Computed values

| compound | space group | system | method | remark | result |
|---|---|---|---|---|---|
| ordered Ge₀.₅Si₀.₅O₂ | P2, no. 3 | -1% [001] uniaxial strain | DFT-r2SCAN | - | static dielectric constant κ 5.2 |
| WHf2SiO8 | Imm2 | - | PET-OMat-S (machine-learned potential) | without LO-TO splitting | top zone-centre optical mode 806 cm⁻¹ |
| MgZn₂O₃ | Cmc2₁, no. 36 | -1% [010] uniaxial strain | SevenNet-0 (machine-learned potential) | - | E(ε) − E(0) 0.436 meV atom⁻¹; σ_uniaxial (tensile > 0) -1.124 GPa |
| Fe₃CoMn₃ | Cm, no. 8 | (100) biaxial strain, ε_∥ = +1%, ε_⊥ = 0 | MACE-MPA-0 (machine-learned potential) | - | E(ε) − E(0) 1.787 meV atom⁻¹; ⟨σ_∥⟩ (tension positive) 2.481 GPa |
| B₂NAs | P3m1, no. 156 | - | DFT-PBEsol | doubtful: it includes the strain energy of another functional's geometry | formation energy 0.10 eV per atom |
| ordered Ba₀.₅Sr₀.₅TiO₃ | P4/mmm, no. 123 | -1.5% [001] uniaxial strain | DFT-PBEsol | - | a 3.956 Å; lattice parameter c 7.759 Å; mass per unit volume 5.697 g/cm3; nearest-neighbor distance averaged over all atoms 2.112 Å; shortest center-to-vertex distance in the Ba coordination polyhedron 2.797 Å; distance from Ba to its farthest first-shell neighbor 2.817 Å |
| ordered In₀.₅Al₀.₅P | F4̄3m, no. 216 | - | PET-OMAD-S (machine-learned potential) | - | volume 22.8 Å^3/atom |
| In₂AlSb₃ | P3m1, no. 156 | - | DFT-PBE | - | volume 34.3 Å^3/atom |
| ordered BaHg₀.₅Zn₀.₅O₂ | P4/mmm, no. 123 | - | PET-OMat-S (machine-learned potential) | - | volume 19.6 Å^3/atom |
| ordered Ni₂Ti₀.₅Zr₀.₅Si₂ | Cmmm, no. 65 | - | DFT-PBEsol | - | volume 13.1 Å^3/atom |
| ordered GaTe₀.₅S₀.₅ | R3̄m, no. 166 | biaxial ε_∥ = -1%, (101̄0) plane | DFT-r2SCAN | - | a 4.010 Å; lattice parameter c 18.95 Å; mass per unit volume 5.761 g/cm3; nearest-neighbor distance averaged over all atoms 2.684 Å; shortest center-to-vertex distance in the S coordination polyhedron 2.628 Å; distance from S to its farthest first-shell neighbor 2.852 Å |
| ErNi₄Au | F4̄3m, no. 216 | - | DFT-PBE | - | density of electronic states g(E) within roughly 0.2 eV on either side of the Fermi level 2.538 states/eV per atom; electron spin polarization in an energy window around E_F -78.70 %; largest atomic spin magnetic moment 2.657 μ_B |
| AgGaCl₄ (silver tetrachlorogallate) | C2/m, no. 12 | - | MACE-MPA-0+D3(BJ) (machine-learned potential) | - | formation energy -1.02 eV per atom |
| SnSi7 | P3m1 | +3.6% uniaxial strain along [0001] | SCAN | - | density of electronic states g(E) within roughly 0.2 eV on either side of the Fermi level 0.104 states/eV per atom |
| ScBa₂BiO₆ | P4/mmm, no. 123 | - | RPBE | - | theoretical band gap 0.00 eV |
| RuIrSi₄ | R3̄m, no. 166 | - | PET-OMat-S (machine-learned potential) | doubtful: it relaxed to a cell whose proportions differ from the given one's by over 8% | lowest zone-center optical phonon frequency (negative if imaginary) 73.32 cm⁻¹ |
| β-AlCo | - | - | vdW-DF-cx | - | volume 11.5 Å^3/atom |
| PbZrO₃ (lead zirconate) | Amm2, no. 38 | - | DFT-HSE06 | - | theoretical band gap 3.69 eV |
| Co₂PtPd | Pmmm, no. 47 | - | DFT-PBEsol | - | density of electronic states g(E) within roughly 0.2 eV on either side of the Fermi level 1.162 states/eV per atom; mean Fermi speed 3.123 10⁵ m/s; electron spin polarization in an energy window around E_F -67.90 %; largest atomic spin magnetic moment 1.836 μ_B; Drude plasma energy ħω_p averaged over directions 6.528 eV; product of resistivity and electron mean free path, averaged over directions 6.377 10⁻¹⁶ Ω m² |
| Mn₂ZnTe₃ | P3̄m1, no. 164 | -1% [0001] uniaxial strain | MACE-MPA-0 (machine-learned potential) | - | volume 24.1 Å^3/atom |
| Ti₂TaVS₈ | Cmm2, no. 35 | biaxial ε_∥ = +1.5%, (100) plane | DFT-r2SCAN | - | net magnetic moment μ 0.15 μ_B/atom |
| YFeNi4Se8 | F-43m | - | DFT-PBE | - | formation energy -0.37 eV per atom |
| TiSnNbS₆ | P3m1, no. 156 | -1% [112̄0] uniaxial strain | PBE+D3(BJ) | - | a 3.456 Å; lattice parameter c 17.09 Å; mass per unit volume 4.271 g/cm3; nearest-neighbor distance averaged over all atoms 2.479 Å; shortest center-to-vertex distance in the Sn coordination polyhedron 2.521 Å; distance from Sn to its farthest first-shell neighbor 2.532 Å |
| ordered Hf₀.₈Zr₀.₂N | I4/m, no. 87 | - | PET-OMAD-S (machine-learned potential) | - | lowest zone-center optical phonon frequency (negative if imaginary) 123.0 cm⁻¹ |